## gaseous Ru(C6H6)(chd), name: (benzene)(1,3-cyclohexadiene)ruthenium
binary-encounter-Bethe (BEB) theory on G0W0 levels//ωB97X-D3(BJ) results
remark: not checked against measurements
electron-impact ionization rate coefficient (Maxwellian electrons, kT = 2 eV): 2.9e-15 m³/s
electron-impact ionization rate coefficient (Maxwellian electrons, kT = 3 eV): 1.5e-14 m³/s
electron-impact ionization rate coefficient (Maxwellian electrons, kT = 5 eV): 7.4e-14 m³/s
electron-impact ionization rate coefficient (Maxwellian electrons, kT = 10 eV): 3.2e-13 m³/s

## baddeleyite-type hafnia, interstitial W, global-minimum configuration found for each charge state
DD-r2SCAN results
remark: the supercell may bias an open shell's anisotropy; not checked against measurements
lowest principal value of the elastic dipole (positive if it expands the crystal) (charge +1, Fermi level at the valence band top): 14.4 eV
middle principal value of the elastic dipole (positive if it expands the crystal) (charge +1, Fermi level at the valence band top): 18.0 eV
highest principal value of the elastic dipole (positive if it expands the crystal) (charge +1, Fermi level at the valence band top): 28.4 eV

## bare Ir(111), band of the bend of CH bonded to two C and Ru (mixed with the bend of CH bonded to two C and Ir; the 2nd highest in wavenumber of 6 such; one mode per cell) at the reacting site after the step RuCp2 → Ru(C5H5)* + C5H5*, 1.0 nm² cell
r2SCAN+rVV10 results
remark: not checked against measurements; the product may have lower forms
infrared intensity (per cell, field normal to the surface): 0.0 km/mol

## ScAl (space group Pm-3m), W migration by the vacancy mechanism, starting from W on Sc's site and a vacancy of Sc, whose lowest pair has W moved to Al's site
r²SCAN results
remark: this method missed its lab check
activation energy of diffusion at a fixed vacancy concentration: 1.30 eV

## In-Ga-Zn oxide (amorphous, 5:1:6 metal atomic ratio), In atom (bonded to 5 O; 2.49 Å from the defect) at an O vacancy holding one H (charge +1; as H on metal; the missing O was bonded to 2 In and 1 Ga; nearest metals Ga at 1.8 Å, In at 2.5 Å, In at 2.5 Å, Zn at 3.2 Å and In at 3.6 Å)
HSE06 on r2SCAN geometries results
remark: such values missed their lab check, which had only other elements; a learned potential made the glass
quadrupole coupling C_Q of ¹¹⁵In: -291 MHz

## Ga2O3 in the amorphous state, Ga atom (with a share of the trapped electrons; neighbours O at 1.86, 1.94, 1.98 and 2.26 Å; nearest metal Ga at 2.53 Å; 1.81 Å from the defect) at an O vacancy with one H 3.0 Å away (charge -1; as H on metal; the missing O was bonded to 3 Ga; the metals nearest to the vacant site are Ga at 1.5 Å, Ga at 1.8 Å, Ga at 2.3 Å, Ga at 3.2 Å and Ga at 3.5 Å)
r²SCAN results
remark: not checked against measurements; a learned potential made the glass; metals trap two of the electrons; without the cell's charged background, about 0.2 eV higher per unit of positive charge; with the core hole its sign may differ
initial-state Ga 1s binding-energy shift (relative to its element's mean in the defect-free film): 0.16 eV
initial-state Ga 1s binding-energy shift (relative to the same atom without the defect): -0.10 eV

## interstitial H in amorphous In2O3 (in cells of 150 atoms), averaged over sites
HISS results
remark: a learned potential made the glass; not checked against measurements; some of its traps are shallow in r2SCAN, and may ionise in a larger cell
transition level below conduction band (+1/-1): -1.02 eV
transition level below conduction band (+1/-1, after any downhill hop at each charge): -1.06 eV

## zinc-blende gallium(III) arsenide (space group F-43m), As vacancy defect complexed with a Sn atom occupying a Ga lattice site, spin-polarized, total moment 0 μB at charge state +2 and 1 μB at charge state +1
r²SCAN results
remark: one charge is never the lowest (negative U); the carrier changes its orbital on the way; from an extrapolated curve; such barriers missed their lab check, and real ones can be far lower
classical capture barrier from the configuration-coordinate curves (electron capture at charge +2): 0.00 eV

## MoSi2 (space group P6222), C40 structure, in tension along [2-1-10], other stresses relaxed
r²SCAN results
remark: treated as a metal, though r2SCAN gives it a small gap
volume change (at 15% tensile strain): 10.3 %
volume change (at 17.5% tensile strain): 11.9 %
volume change (at 20% tensile strain): 13.4 %
volume change (at 22.5% tensile strain): 14.9 %

## O/Mo(110) (2×1), 0.5 ML in threefold hollow sites, band of the symmetric N-H stretch of NH2 bonded to Mo and N (one mode per cell) at the reacting site after the step N2H4 → NHNH2* + H* (N2H4 dissociates at a bond to H), 1.1 nm² surface cell
GGA-PBEsol results
remark: such values missed their lab check in r2SCAN+rVV10; the product may have lower forms
harmonic wavenumber: 3248 cm-1

## amorphous Al2O3 with 7.2 OH per nm², loss peak (mostly the O-H stretch of OH bonded to Al; the lower in wavenumber of 2 such) in the infrared difference spectrum (after less before, reacting groups only, field normal to the surface, 20 cm-1 line width) of the step O-H* + HfCl4 → O-HfCl3* + HCl, 1.1 nm² cell
r2SCAN+rVV10 results
remark: such values missed their lab check in r2SCAN+rVV10; one small patch, and a learned potential made the glass; other bonds also changed, which the equation doesn't show; the product may have lower forms
harmonic wavenumber: 3851 cm-1

## wurtzite GaN with 4.17% of the anions replaced by As, stress-free Ga48N46As2 supercell, coherent polarization reversal via the layered hexagonal structure
r2SCAN+rVV10 results
volume per cation site (at the transition state): 23.19 Å³
c/a ratio (at the transition state): 1.460
computed band gap (at the transition state): 1.58 eV

## gas-phase protolysis Pt(MeCp)(CH3)2(OH) + H2O → Pt(MeCp)(CH3)(OH)2 + CH4
ωB97X-D3(BJ) results
Pt-C distance (reacting bond in the first reactant): 2.05 Å
Pt-C Mayer bond order (reacting bond in the first reactant): 0.95
Hirshfeld charge on the Pt in the first reactant: 0.54 e
H-O distance (reacting bond in the second reactant): 0.96 Å
H-O Mayer bond order (reacting bond in the second reactant): 1.00

## a free-standing (001) film of 3 cation layers cut from polar orthorhombic (Pca21) ZrO2, polar axis c, bare
r2SCAN+rVV10 results
remark: not checked against measurements; it may have no barrier to the lower form; only metastable; the k-mesh can miss a band edge
electron affinity (from the bulk band edge, polarization's positive face): 1.91 eV
electron affinity (from the bulk band edge, polarization's negative face): 4.16 eV

## ferroelectric Pca2_1 ZrO2(111) film sandwiched between Ru(0001) electrodes under short-circuit conditions, 6 cation planes thick, hcp Ru strained to fit the film, abrupt single-domain model, polarization counted from cubic fluorite, with 1/2 O added and 1/2 H added for each outermost cation at its top interface, polarized away from the top interface
LDA on r2SCAN+rVV10 geometries results
remark: not checked against measurements; includes any change in the interface's reconstruction
energy change from the stoichiometric interface (relative to O2 and H2 at 0 K, uncorrected): -3.16 eV per OH added

## cleavage of the Ti–O bond by HF in water for the Ti(OH)3-OTi(OH)3 cluster model of TiO2, 3 additional explicit waters, etchant concentration 1 mol/L, via initial coordination of the entering group to the metal
ωB97M-V/SMD//B3LYP-D4 results
remark: this method missed its lab check; the metal has fewer neighbors than in many solids, so may react far more easily than its film; the metal may hold too few waters; ωB97M-V's barriers on metals are below measured ones; forms with a further bridge, which can be much lower, were left out
gas-phase electronic part of the Gibbs energy barrier at 25 °C: 117.1 kJ/mol
continuum solvation part of the Gibbs energy barrier at 25 °C: -77.5 kJ/mol
zero-point part of the Gibbs energy barrier at 25 °C: 3.9 kJ/mol
thermal enthalpy part of the Gibbs energy barrier at 25 °C: -1.2 kJ/mol
entropic (-TΔS) part of the Gibbs energy barrier at 25 °C: 2.2 kJ/mol

## Al3Os2 (space group I4/mmm), unsupported (110) film with a thickness of 2.2 nm, made, 10-layer slab
RPBE on rescaled r2SCAN geometries results
density of states at the Fermi level: 0.566 states/(eV atom)

## amorphous GaZnO_x (Ga/Zn = 1/1), Ga atom (bonded to 4 O; 3.78 Å from the defect) at interstitial H (charge +1; as a hydroxyl; nearest metals Ga at 2.4 Å, Ga at 2.4 Å, Zn at 2.5 Å, Zn at 2.6 Å and Zn at 2.9 Å)
HSE06 on r2SCAN geometries results
remark: such values missed their lab check; a learned potential made the glass
quadrupole coupling C_Q of ⁷¹Ga: 12.3 MHz

## cleavage of Al(CH3)2Cl* into Al(CH3)2* and Cl* on the (110) face of Al/Ni-terminated NiAl predosed with 1.2 iPr-amd per square nanometre, 1.64 nm² cell, iPr-amd: N,N'-diisopropylacetamidinate
harmonic transition-state theory on rev-vdW-DF2 results
remark: this method missed its lab check on clean surfaces' barriers; may be too fast, as any rise to the separated fragments isn't counted
log10 of the forward rate constant in s⁻¹ (200 °C): 8.8
log10 of the forward rate constant in s⁻¹ (300 °C): 9.5
log10 of the forward rate constant in s⁻¹ (400 °C): 10.0
log10 of the reaction probability per collision from the gas (300 °C, if the layer doesn't block it): -1.0

## zinc blende GaN with Zn on 6.25% of the cation sites and W on 2.08% of the cation sites, stress-free, one quasi-random Ga44Zn3WN48 cell
r²SCAN results
remark: not checked against measurements
lattice constant a: 4.512 Å

## amorphous In-Zn oxide (In:Zn = 5:1), In atom (neighbours O at 2.03, 2.03, 2.16, 2.21 and 2.30 Å; nearest metal In at 3.11 Å; 2.54 Å from the defect) at interstitial H (charge +1; as a hydroxyl; nearest metals In at 2.5 Å, In at 2.6 Å, In at 2.7 Å, In at 2.8 Å and Zn at 2.9 Å)
HSE06 ΔSCF on r2SCAN geometries results
remark: not checked against measurements; a learned potential made the glass; without the cell's charged background, about 0.2 eV higher per unit of positive charge
core-level In 3d binding-energy shift (relative to its element's mean in the defect-free film): 0.40 eV

## orthorhombic (Pca2_1) HfO2(001) ferroelectric capacitor with Ti-terminated TiN(111) electrodes at zero bias, 8 cation planes thick, rock-salt TiN strained to fit the film, abrupt single-domain model, polarization counted from cubic fluorite, with 1/2 O removed for each outermost cation at its top interface
PBEsol on r2SCAN+rVV10 geometries results
remark: not checked against measurements; electrons in the film probably pin an interface's barrier
difference between the polarities in the two interfaces' mean electron barrier (polarized up minus down): -0.46 eV

## Si(111), with one Br on each top Si atom, etch step (*Si)3SiBr + H2O(g) → (*Si)2SiBr(OH) + *SiH (H2O breaking the Si-Si back bond), 1.15 nm² cell
rev-vdW-DF2//r2SCAN+rVV10 results
remark: not checked against measurements
adsorption energy before reaction (negative if bound): -0.15 eV

## wurtzite Al0.67Sc0.33N(0001) capacitor with short-circuited Mo(110) electrodes, 8 cation planes thick, ordered alloy with zigzag chains of the rarer cation, bcc Mo strained to fit the film, single domain, with Ti in place of the metal of the electrode's first plane at its top interface, polarized away from the top interface
HSE06 band edges on the r2SCAN+rVV10 line-up results
remark: this method missed its lab check
electron barrier (interface that the polarization points away from): 0.83 eV
electron barrier (interface that the polarization points toward): 1.81 eV
hole barrier (interface that the polarization points away from): 3.46 eV
hole barrier (interface that the polarization points toward): 2.47 eV

## hexagonal lanthana, Zr atom occupying a La lattice site complexed with an Y atom occupying a La lattice site, charge 0, spin 1/2, about Cs symmetry, nucleus: O with 1 Zr at 2.06 Å and 3 La at 2.45 to 2.94 Å, 2.06 Å from the atom with the most spin
r2SCAN on HSE06 geometries results
remark: this charge is never the stable one; in a test radical the isotropic part was over 25% off the all-electron value
isotropic ¹⁷O hyperfine coupling a: -11.8 MHz
axial ¹⁷O hyperfine coupling b (A∥ = a + 2b): -1.36 MHz

## iridium dioxide (space group P42/mnm), interstitial S (S_{i}) diffusion, S substituting for O and displacing it when at rest, top saddle along the 3D diffusion path, S bonded to 1 O, host O shifted off ideal lattice positions
r²SCAN results
shortest S-O distance: 1.46 Å
distance of S from the nearest ideal O site (a vacated one): 0.54 Å

## isolated Fe adatom at the A-type step (square microfacet) of Re(0001)
r2SCAN+rVV10 results
energy at the step's foot relative to the terrace: -0.832 eV

## nickel atom replacing aluminum at the Σ3 [1-10](112) symmetric tilt grain boundary in RhAl of CsCl type, one segregated atom for every 0.87 nm² of boundary
r²SCAN results
remark: not checked against measurements
Rice-Wang change in the work of separation per solute atom (negative if embrittling) (solute at its most stable site on either fracture surface): 0.67 eV
change in the work of separation per area (solute at its most stable site on either fracture surface): 0.12 J/m²
free-surface segregation energy from a substitutional site in bulk RhAl (negative if bound) (solute at its most stable site on either fracture surface): 0.42 eV

## In-Ga-Zn oxide (amorphous, 2:1:3 metal atomic ratio), In atom (with a share of the trapped electrons; neighbours O at 2.15, 2.22, 2.23 and 2.39 Å; nearest metal Zn at 2.69 Å; 3.71 Å from the defect) at an O vacancy (charge 0; the missing O was bonded to 3 In and 1 Zn; nearest metals In at 2.2 Å, In at 2.3 Å, Zn at 2.4 Å, Zn at 3.2 Å and Zn at 3.2 Å)
r²SCAN results
remark: not checked against measurements; a learned potential made the glass; it may ionize in a larger cell; includes a lasting rearrangement of the glass; with the core hole its sign may differ
initial-state In 1s binding-energy shift (relative to its element's mean in the defect-free film): 0.15 eV
initial-state In 1s binding-energy shift (relative to the same atom without the defect): 0.05 eV

## α-PbO2-phase TiO2 with 1 Dy on the Ti sublattice and 1 F on the O sublattice per 16-f.u. supercell, stress-free P1 structure, lowest-energy arrangement identified
r2SCAN+rVV10 results
remark: not checked against measurements; the α-PbO2-type cell's phonons weren't tested
shortest lattice constant: 4.587 Å
middle lattice constant: 4.929 Å
longest lattice constant: 5.512 Å
volume per formula unit: 31.15 Å³
largest displacement from an ideal site: 0.34 Å

## In-Ga-Zn oxide (amorphous, 1:4:1 metal atomic ratio), O atom (bonded to 2 In, 1 Ga and 1 Zn; to 2 In and 1 Ga without the defect; 2.66 Å from the defect) at interstitial H (charge -1; as H on metal; nearest metals In at 1.8 Å, In at 3.0 Å, Ga at 3.1 Å, Ga at 3.2 Å and Ga at 3.2 Å)
r²SCAN results
remark: not checked against measurements; a learned potential made the glass; usually not the lowest form at this charge; includes a lasting rearrangement of the glass; without the cell's charged background, about 0.2 eV higher per unit of positive charge; with the core hole its sign may differ
initial-state O 1s binding-energy shift (relative to its element's mean in the defect-free film): -0.01 eV
initial-state O 1s binding-energy shift (relative to the same atom without the defect): 0.30 eV

## amorphous porous organosilicate (SiCOH) with a 2:3 molar ratio of methyl groups to silicon (Si27C18O45H54 structural model), reaction Si-CH3 + CH3OH → Si-OCH3 + CH4 of one molecule with one Si-CH3 bond, at the top of the barrier for cleaving one typical 1.84 Å bond between the attacked Si center with 3 O and 1 C ligands and a leaving C connected to 3 H and 1 Si at 109, 111 and 112 degrees to that bond
r2SCAN+rVV10 results
remark: the glass is a bond-switching model
Bader charge of the attacked Si: 3.19 e
Bader charge of the leaving C: -0.61 e
Bader charge of the molecule's O: -1.30 e
Bader charge of the transferred H: 0.52 e